According to DFT (r2SCAN), Sn$_{4}$ZnMgO$_{10}$ [Amm2, #38] (+1% equibiaxial strain in (001)) has an E$_{strain}$ of 2.024 meV/atom and a mean in-plane stress σ$_{∥}$ (positive = tensile) of 2.689 GPa.
At the DFT (PBEsol) level, Zn4GeSiO8 [I-4] (+2.4% shear strain between [001] and [100]) shows an E$_{strain}$ of 1.291 meV/atom and a shear stress of 1.468 GPa.
At the DFT (PBE) level, ZnCdMg$_{6}$O$_{8}$ [P4/mmm, #123] (-0.75% equibiaxial strain in (001)) shows an E$_{strain}$ of 1.095 meV/atom and a mean in-plane stress σ$_{∥}$ (positive = tensile) of -2.069 GPa.
According to SevenNet-l3i5+D3(BJ) (machine-learned potential), MoSSe [P$\bar{6}$m2, #187] (uniaxially strained by -0.5% along [0001]) has an E$_{strain}$ of 0.075 meV/atom and a stress along the uniaxial loading direction (positive for tension) of -0.277 GPa.
At the DFT (PBE) level, beta-iron monoboride (-1.2% equibiaxial strain in (001)) (remark: doubtful) shows an E$_{strain}$ of 3.714 meV/atom.
At the DFT (PBE) level, Sn$_{2}$HfBa$_{3}$O$_{9}$ [P4/mmm, #123] (-1% equibiaxial strain in (001)) shows an E$_{strain}$ of 3.086 meV/atom and a mean in-plane stress σ$_{∥}$ (positive = tensile) of -3.197 GPa.
According to DFT (LDA), mercuric bromide (HgBr$_{2}$) [P4$_{2}$/nmc, #137] (-1% equibiaxial strain in (001)) has an E$_{strain}$ of 0.326 meV/atom and a mean in-plane stress σ$_{∥}$ (positive = tensile) of -0.172 GPa.
According to MACE-MPA-0 (machine-learned potential), HfTiCN [R3m, #160] (uniaxially strained by +3.6% along [1$\bar{1}$00]) has an E$_{strain}$ of 18.04 meV/atom and a stress along the uniaxial loading direction (positive for tension) of 14.40 GPa.
According to PET-MAD-S 1.6 (machine-learned potential), MoTaN$_{2}$ [C2/m, #12] (uniaxially strained by -0.8% along [010]) has an E$_{strain}$ of 0.825 meV/atom and a stress along the uniaxial loading direction (positive for tension) of -3.062 GPa.
At the SevenNet-0 (machine-learned potential) level, tantalum pentoxide (Ta$_{2}$O$_{5}$) [Pmmn, #59] (+2.4% equibiaxial strain in (001), other strain components zero) shows an E$_{strain}$ of 25.62 meV/atom and a mean in-plane stress σ$_{∥}$ (positive = tensile) of 11.40 GPa.
At the PET-OMAD-S (machine-learned potential) level, MoGaAs [I4mm] (+1.6% biaxial strain in the (110) plane) shows an E$_{strain}$ of 8.604 meV/atom and a mean in-plane stress σ$_{∥}$ (positive = tensile) of 5.568 GPa.
According to DFT (PBEsol), tausonite (strontium titanate) (-1.6% equibiaxial strain in (001)) has an E$_{strain}$ of 8.031 meV/atom and a mean in-plane stress σ$_{∥}$ (positive = tensile) of -6.888 GPa.
At the DFT (PBEsol) level, NbHfPb$_{2}$O$_{6}$ [P4/mmm, #123] (+2.25% equibiaxial strain in (100), other strain components zero) shows an E$_{strain}$ of 17.13 meV/atom and a mean in-plane stress σ$_{∥}$ (positive = tensile) of 8.886 GPa.
According to PET-MAD-S 1.6+D3(BJ) (machine-learned potential), stannite-type GaZn$_{2}$CuS$_{4}$ (uniaxially strained by +1% along [001]) has an E$_{strain}$ of 0.327 meV/atom and a stress along the uniaxial loading direction (positive for tension) of 0.553 GPa.
At the SevenNet-0 (machine-learned potential) level, Co$_{9}$PtFeMn [P3m1, #156] (-2% equibiaxial strain in (0001)) shows an E$_{strain}$ of 8.688 meV/atom and a mean in-plane stress σ$_{∥}$ (positive = tensile) of -6.083 GPa.
At the PBE+D3(BJ) level, hafnium tetrachloride (HfCl$_{4}$) [P2/c, #13] (uniaxially strained by +1% along [001]) shows an E$_{strain}$ of 0.058 meV/atom and a stress along the uniaxial loading direction (positive for tension) of 0.332 GPa.
At the vdW-DF level, tetragonal tin monoxide (+2% equibiaxial strain in (001)) shows an E$_{strain}$ of 6.482 meV/atom and a mean in-plane stress σ$_{∥}$ (positive = tensile) of 2.362 GPa.
According to DFT (PBE), Sr2ZnN2 [I4/mmm] (+2% biaxial strain in the (001) plane) has an E$_{strain}$ of 6.207 meV/atom and a mean in-plane stress σ$_{∥}$ (positive = tensile) of 2.444 GPa.
At the SevenNet-0 (machine-learned potential) level, In$_{5}$PAs$_{4}$ [I$\bar{4}$, #82] (+2% equibiaxial strain in (001)) shows an E$_{strain}$ of 4.136 meV/atom and a mean in-plane stress σ$_{∥}$ (positive = tensile) of 1.105 GPa.
According to PBE+D3(BJ), BiSbSeTe$_{2}$ [Pm, #6] ([010], [100] shear strain component = +3%) has an E$_{strain}$ of 2.423 meV/atom and a shear stress of 0.839 GPa.
According to MACE-MPA-0+D3(BJ) (machine-learned potential), Al$_{2}$In$_{3}$As$_{5}$ [Cm, #8] (-1.5% equibiaxial strain in (100)) has an E$_{strain}$ of 3.880 meV/atom and a mean in-plane stress σ$_{∥}$ (positive = tensile) of -1.613 GPa.
According to EAM (force field), Cu$_{5}$Ag$_{2}$Co [P3m1, #156] (uniaxial ε_[1$\bar{1}$00] = -2.25%, ε$_{⊥}$ = 0) has an E$_{strain}$ of 3.370 meV/atom and a stress along the uniaxial loading direction (positive for tension) of -3.679 GPa.
At the Stillinger-Weber (force field) level, ordered CdS0.125Se0.125Te0.75 [Pmm2] (biaxially strained by -0.5% in the (100) plane) shows an E$_{strain}$ of 0.430 meV/atom and a mean in-plane stress σ$_{∥}$ (positive = tensile) of -0.418 GPa.
At the DFT (PBE) level, SnCSi$_{6}$ [R3m, #160] (+1.5% equibiaxial strain in (0001)) shows an E$_{strain}$ of 5.362 meV/atom and a mean in-plane stress σ$_{∥}$ (positive = tensile) of 2.984 GPa.
At the SevenNet-0 (machine-learned potential) level, FeB-type NiY ([010], [001] shear strain component = +2.25%) shows an E$_{strain}$ of 0.523 meV/atom and a shear stress of 0.369 GPa.
At the WC level, tetragonal silicon disulfide (-0.8% equibiaxial strain in (001)) shows an E$_{strain}$ of 0.339 meV/atom and a mean in-plane stress σ$_{∥}$ (positive = tensile) of -0.166 GPa.
At the TPSS level, AlIn$_{2}$AsSb$_{2}$ [F222, #22] (-3% equibiaxial strain in (001)) (remark: doubtful) shows an E$_{strain}$ of 16.07 meV/atom.
At the DFT (PBEsol) level, titanium orthosilicate (TiSiO$_{4}$) [C2, #5] (-1% equibiaxial strain in (010)) shows an E$_{strain}$ of 0.592 meV/atom and a mean in-plane stress σ$_{∥}$ (positive = tensile) of -0.493 GPa.
According to SevenNet-0 (machine-learned potential), TaNbAsP [Imm2] (+1% biaxial strain in the (100) plane, other dimensions held) has an E$_{strain}$ of 4.396 meV/atom and a mean in-plane stress σ$_{∥}$ (positive = tensile) of 3.981 GPa.
According to MACE-MPA-0 (machine-learned potential), InCo$_{4}$Fe$_{2}$Si [R$\bar{3}$m, #166] (+3% equibiaxial strain in (0001), other strain components zero) has an E$_{strain}$ of 29.28 meV/atom and a mean in-plane stress σ$_{∥}$ (positive = tensile) of 11.76 GPa.
At the PET-OMAD-S+D3(BJ) (machine-learned potential) level, indium oxide (In$_{2}$O$_{3}$) [C2/m, #12] (-2% equibiaxial strain in (100)) shows an E$_{strain}$ of 8.403 meV/atom and a mean in-plane stress σ$_{∥}$ (positive = tensile) of -5.327 GPa.
At the PET-MAD-S 1.6 (machine-learned potential) level, Sn$_{5}$GeSi$_{10}$ [P2, #3] (+1% equibiaxial strain in (100)) shows an E$_{strain}$ of 1.655 meV/atom and a mean in-plane stress σ$_{∥}$ (positive = tensile) of 1.050 GPa.